First-principles data

* I-adsorbed Si(111) (θ = 5.2 I/nm², clean starting surface: 2×2 with adatoms and rest atoms), removal of one surface atom as SiI2(g), 1.53 nm² cell: HSE06//r2SCAN+rVV10 (remark: not checked against measurements; a rebuilt layer, which a real surface needn't reach; an upper bound) removal energy (at the easiest site found, with any ligands taken from the surface) 3.19 eV
* unpassivated θ-TaN(0001), Ta-terminated, ordered monolayer of the thiol C6H6S (R-SH → RS* + ½ H2, R = phenyl), 3.36 molecules per nm², 1 per cell: rev-vdW-DF2 (remark: this kind of calculation missed its lab check; such changes were mostly too negative; a ring has leant over, and binds through its carbons) change in work function on coating -1.84 eV